[rev-vdW-DF2] N2H4 adsorbed on Ir(211) (remark: this method missed its lab check): adsorption energy (negative values indicate binding) = -2.08 eV, formation energy relative to NH3(g) and H2(g) = -0.18 eV
[rev-vdW-DF2//r2SCAN+rVV10] SiH3(NMe2) adsorbed on hydroxylated monoclinic HfO2(001), with 7.6 bridging OH per nm², molecular adsorption, coverage 0.95 nm⁻² (remark: not checked against measurements; partly dissociated, with a bond stretched by over 18%): E_ads (negative for stable adsorption) = -0.67 eV
[rev-vdW-DF2] atomic Cl adsorbed on Al/Sc-terminated Al3Sc(111) precovered with 8.6 Cl per nm², lateral cell area: 1.16 nm² (remark: this method missed its lab check on clean surfaces): adsorption energy (negative values indicate binding) = -3.55 eV, change in adsorption energy relative to the clean surface (positive = weaker binding) = 0.47 eV
[HSE06-D3//r2SCAN+rVV10] H2O adsorbed on α-cristobalite SiO2(101) with 4.9 OCH3 per nm², coverage 0.61 per nm², intact (remark: not checked against measurements; at best metastable, as a reacted form is lower in r2SCAN+rVV10): E_ads (negative for stable adsorption) = -0.40 eV